Simulation summary

According to WC, L12 TiAl3 (space group Pm-3m) has a volume of 16 Å³ per atom.
According to DFT-PBE, Ga2CaAs2 (space group R-3m, rhombohedral) (-2% [11-20] uniaxial strain) has a volume of 23 Å³ per atom.
At the DFT-PBEsol level, hexagonal GaP (+0.5% [11-20] uniaxial strain) (remark: doubtful) shows a mean electronic relative permittivity of 10.38 and a long-wavelength refractive index (mean over directions) of 3.223. When unstrained GaP (F-43m) is measured, the refractive index is 3.31 (visible). When unstrained GaP (cubic, F-43m) is measured, the electronic permittivity is 9.1.
According to CHGNet 0.3.0+D3(BJ) (machine-learned potential), ZnMgSSe (space group P3m1, trigonal) has a lowest optical phonon at the zone centre (negative if imaginary) of 54.42 cm⁻¹.